Simulation summary

formula; space group; functional; formation energy from the elements [eV/atom]
CsKLi2ZrSe4; P2; PET-OMAD-S (machine-learned potential); -1.29